First-principles data

formula & symmetry & system & functional & hole effective mass mh* harmonically averaged over directions [m0] & energy relative to the unstrained structure [meV per atom] & avg. in-plane stress (+ = tension) [GPa] \\
\hline
Li2BiNbO6 & #148 & -0.5% equibiaxial strain in (0001) & DFT (PBE) & 2.198 & 0.466 & -1.001 \\